Calculated properties

| formula | space group | system | theory | remark | result |
|---|---|---|---|---|---|
| CoPt3 | Pm-3m | Zn substituting for Co, 1 in 8 | SOGGA | - | density of states N(E) averaged over approximately EF ± 0.4 eV 1.295 states/eV per atom; degree of spin polarisation around EF -42.31 %; maximum local spin moment 2.000 μB |
| Au2 Cu3 | P4/m | substitutional nickel on the gold site, substituted fraction x = 1/12 | HSE06 | - | density of states N(E) averaged over approximately EF ± 0.4 eV 0.216 states/eV per atom |
| Pt1 Se2 Te2 Zr1 | P3m1 | substitutional phosphorus on the selenium site (next to 3 Zr), substituted fraction x = 1/8 | TM | - | density of states N(E) averaged over approximately EF ± 0.4 eV 0.209 states/eV per atom |
| Al8 Pt23 Sn1 | P4/mmm | - | PBEsol | - | density of states N(E) averaged over approximately EF ± 0.4 eV 0.428 states/eV per atom |
| δ′-NbN | P63/mmc | - | TM | - | density of states N(E) averaged over approximately EF ± 0.4 eV 0.205 states/eV per atom |
| C5 Ti3 V2 | C2/m | neutral vanadium vacancy, 30 atoms/cell | HSE06 | - | density of states N(E) averaged over approximately EF ± 0.4 eV 0.221 states/eV per atom |
| O4 Sc1 V1 Zn1 | Imma | neutral scandium-on-zinc antisite defect, 28 atoms/cell | AM05 | - | density of states N(E) averaged over approximately EF ± 0.4 eV 0.300 states/eV per atom; degree of spin polarisation around EF 88.40 %; M_tot per cell 8.976 μB; maximum local spin moment 1.925 μB |
| C2 Si3 | Imm2 | - | LDA | - | density of states N(E) averaged over approximately EF ± 0.4 eV 0.091 states/eV per atom |
| Fe1 Ir1 V6 | Pm-3 | - | HSE06 | - | density of states N(E) averaged over approximately EF ± 0.4 eV 0.452 states/eV per atom |
| CrZn7Ir | Imm2 | - | LDA | - | density of states N(E) averaged over approximately EF ± 0.4 eV 0.455 states/eV per atom; degree of spin polarisation around EF 2.54 %; maximum local spin moment 2.838 μB |
| CeCr4Mn3O12 | Im-3 | neutral Cr vacancy, 40-atom cell | HSE06 | not the ground state | density of states N(E) averaged over approximately EF ± 0.4 eV 0.134 states/eV per atom; degree of spin polarisation around EF 100 %; M_tot per cell 44 μB; maximum local spin moment 3.314 μB |
| Co1 In1 Ni2 Sb1 | P-6m2 | - | HSE06 | doubtful: a missing or small moment may come from starting with too little spin, or none | density of states N(E) averaged over approximately EF ± 0.4 eV 0.482 states/eV per atom |
| Pd1 Pt14 W1 | P4/mmm | neutral platinum vacancy (site 5 of 5), 32 atoms/cell | PBEsol | - | density of states N(E) averaged over approximately EF ± 0.4 eV 1.167 states/eV per atom |
| Ca5In2 | C2/c | Zn substituting for In, 1 in 8 | r2SCAN | - | density of states N(E) averaged over approximately EF ± 0.4 eV 0.617 states/eV per atom |
| Al5 Co2 | P6_3/mmc | substitutional antimony on the aluminum site (next to 6 Al and 6 Co), substituted fraction x = 1/20 | LDA | doubtful: the average over energy may be far from the value at the Fermi level itself, and can even change the other way | density of states N(E) averaged over approximately EF ± 0.4 eV 0.324 states/eV per atom |
| Al1 C1 Nb1 Zr1 | P-6m2 | neutral hydrogen interstitial, 32 atoms/cell | r2SCAN+rVV10 | - | density of states N(E) averaged over approximately EF ± 0.4 eV 0.325 states/eV per atom |
| Hf1 N3 Nb2 | P-6m2 | - | r2SCAN | - | density of states N(E) averaged over approximately EF ± 0.4 eV 0.278 states/eV per atom |
| ZrPd2Si2 | Cmc21 | - | r2SCAN-L | - | density of states N(E) averaged over approximately EF ± 0.4 eV 0.412 states/eV per atom |
| Cd1 O1 | Fm-3m | substitutional sulfur on the oxygen site, substituted fraction x = 1/16 | SG4 | - | density of states N(E) averaged over approximately EF ± 0.4 eV 0.220 states/eV per atom |
| InAlAs2 | Amm2 | - | HSE03 | - | density of states N(E) averaged over approximately EF ± 0.4 eV 0.301 states/eV per atom |
| ScTaCr4 | F-43m | neutral Cr vacancy, 24-atom cell | LDA | - | density of states N(E) averaged over approximately EF ± 0.4 eV 0.972 states/eV per atom |
| B6 Nb1 Sc2 | P6/mmm | - | rSCAN | - | density of states N(E) averaged over approximately EF ± 0.4 eV 0.170 states/eV per atom |
| Ir2 Pb1 Sn1 | Amm2 | - | optB86b-vdW | - | density of states N(E) averaged over approximately EF ± 0.4 eV 0.481 states/eV per atom |
| Al6 Ir5 | C2/m | substitutional tin on the aluminum site (12-fold site), substituted fraction x = 1/18 | r2SCAN+SOC | - | density of states N(E) averaged over approximately EF ± 0.4 eV 0.247 states/eV per atom |